First-principles data

SnGe₃O₈ (C2) by PBE+D3 (remark: doubtful: it includes the strain energy of another functional's geometry) -> ΔHf -1.5 eV/atom
(001)-oriented CrNb₂CN₂ surface (Immm), t_film = 18.4 Å by PBEsol -> calculated band gap 0.0 eV
Sr₂CuO₄ (I4/mmm) by LDA -> ΔHf -2.2 eV/atom
GeSi₂C₂Sn (Cm) by PBEsol+D3 -> calculated band gap 0.0 eV
SnGeHf2O6, sheet by PBEsol (remark: doubtful) -> VBM depth below vacuum 5.9 eV
(110)-oriented ZnO surface (F4̄3m), t_film = 11.3 Å by HSE06@PBE -> conduction band minimum below the vacuum level 4.7 eV [experiment: ZnO (P63mc): electron affinity = 4.35 eV (approximate)]
K₂Be₂AsP (P6̄m2), neutral Be_{As} center, supercell size: 24 atoms, reference: pure elements by PBE -> defect formation energy 4.7 eV
Ta4NbC5 (R-3m) by PET-OMAD-S (machine-learned potential) -> K0 300 GPa
Si₃CGe₂ (I4̄m2), N_{C} center, 1 out of 5 by PBEsol -> electronic DOS in a window of about ±0.4 eV centered on the Fermi energy 0.170 states/eV per atom
(112̄0)-oriented In₃GaP₄ surface (R3m), t_film = 6.1 Å by PBE+D3 (remark: doubtful: it includes the strain energy of another functional's geometry) -> surface energy γ 0.8 J m-2
Mg2PtAg (P4/mmm), (110) surface, 6.6 Å film by PBEsol (remark: doubtful) -> electronic DOS in a window of about ±0.2 eV centered on the Fermi energy 0.399 states/eV per atom
SnSi₂ (Cm), neutral Vac_{Si} center (next to 2 Si and 2 Sn), 30-atom supercell by PBE -> average outward displacement of the defect's nearest neighbors -0.125 Å, maximum atomic displacement in the host lattice 0.361 Å
HgSbAsO₆ (P312) by HSE06 -> calculated band gap 1.9 eV
RhIrO₄ (Cmmm), neutral Nᵢ center, supercell size: 24 atoms, reference: pure elements by r2SCAN (remark: doubtful: it includes the strain energy of another functional's geometry) -> defect formation energy 3.6 eV
GeSnSSe (R3m), neutral Vac_{Sn} center, supercell size: 28 atoms, reference: pure elements by MACE-MPA-0 (machine-learned potential) -> defect formation energy 0.3 eV
D023 ZrAl3 (I4/mmm), (100) surface, 6.0 Å film by r2SCAN (remark: doubtful: it includes the strain energy of another functional's geometry) -> surface energy γ 1.8 J m-2
Mg₄ZnO₅ (C2/m), Cl_{O} center (next to 5 Mg and 1 Zn), 1 out of 15 by PBE (remark: doubtful: it includes the strain energy of another functional's geometry) -> ΔE_sub 5.5 eV
altaite (PbTe), (110) slab, t_film = 4.6 Å by r2SCAN+rVV10 (remark: doubtful: it includes the strain energy of another functional's geometry) -> surface energy γ 0.3 J m-2
(100)-oriented W₂MoSi₆ surface (C2/m), t_film = 11.7 Å by r2SCAN -> surface energy γ 2.6 J m-2
RbHg2 (Imma), (100) surface, 5.3 Å film by PBE -> vacuum work function 1.7 eV
Bi₂SbAsSe₃Te₃, freestanding sheet by PBE (remark: doubtful) -> VBM depth below vacuum 5.3 eV
GeSb2Te4, neutral Te vacancy (next to 6 Sb) in a sheet, 28-atom cell by HSE06@PBE (remark: doubtful: the step to a band edge, which was taken from another method's bands, may not hold here) -> calculated largest spacing between adjacent energy levels near the Fermi level 0.382 eV, calculated energy gap between occupied and unoccupied states 0.382 eV
NiSi2P3 (Imm2), (100) surface, 10.5 Å film by PBEsol -> electronic DOS in a window of about ±0.2 eV centered on the Fermi energy 0.443 states/eV per atom
CuOsO₃ (R3̄c), Ag_{Cu} center, 1 out of 8 by PBE -> electronic DOS in a window of about ±0.4 eV centered on the Fermi energy 0.698 states/eV per atom
MgCd₄O₅ (Cm) by r2SCAN (remark: doubtful: it includes the strain energy of another functional's geometry) -> ΔHf -1.5 eV/atom
ZrNb₂Mn₈Al (P3m1) by PBE (remark: doubtful) -> magnetic moment per atom 0.1 μB/atom
MoSSe (Pnma), freestanding sheet, 3L by r2SCAN+D3(BJ)-ATM -> calculated smallest valence-to-conduction band gap at the same k-point 1.620 eV
CdHfO3 (R3c) by r2SCAN -> ΔHf -2.8 eV/atom
(100)-oriented Rb₃PtO₂ surface (P4₂/mnm), t_film = 9.7 Å by PBE -> surface energy γ 0.4 J m-2
CdHgZnSe3 (P3m1), (11-20) surface, 6.3 Å film by PBEsol -> VBM depth below vacuum 5.5 eV
(112̄0)-oriented Sc₄InGa surface (P6̄m2), t_film = 9.9 Å by PBEsol -> vacuum work function 3.3 eV
Al₃InGaAs₅ (Pm) by PBEsol -> mass density 4.459 g/cm³, average nearest-neighbor distance 2.466 Å, lattice parameter a 7.037 Å, cell length b 4.081 Å, c 16.76 Å, interaxial angle β in the conventional cell 97.92 degrees